DFT results

When Ga4 Ge1 Mg5 (space group P4/mmm) is calculated with DFT (r2SCAN), the Ga 4s PDOS per atom integrated over occupied states is 1.5, the barycentre of the filled part of the Ga 4s band referenced to the Fermi energy is -6.03 eV, the Ga 4p PDOS per atom integrated over occupied states is 2.8, the barycentre of the filled part of the Ga 4p band referenced to the Fermi energy is -3.08 eV, the Ge 4s PDOS per atom integrated over occupied states is 1.8 and the barycentre of the filled part of the Ge 4s band referenced to the Fermi energy is -8.28 eV.